First-principles data

compound, case, method, remark, zero-point correction to the barrier [eV], rate prefactor (300 °C) [s⁻¹]
outdiffusion of atomic hydrogen at the aluminum/rhodium-terminated RhAl(110) surface, "least tightly bound of 8 adsorbed H per cell (10.6 per nm²), returning to its most stable surface site from its most stable site up to 2.15 Å below, with the others kept on the surface", rev-vdW-DF2, "not checked against measurements; rough, as the saddle is mainly a motion of other atoms", -0.06, 1.1e+13